Simulation summary

## O₂ on hydroxylated α-Al₂O₃(0001) with 15.3 bridging OH per nm², coverage 0.73 per nm², intact
rev-vdW-DF2//r2SCAN+rVV10 results
remark: not checked against measurements
electronic adsorption energy ΔE_ads, exothermic negative: -0.12 eV

## OH on a Si(100)-(2×1) slab whose dimer atoms each carry one F, coverage 0.85 per nm², intact
RPBE-D3//r2SCAN+rVV10 results
remark: not checked against measurements; at best metastable, as a reacted form is lower in r2SCAN+rVV10; a bond of the surface opens
electronic adsorption energy ΔE_ads, exothermic negative: -2.81 eV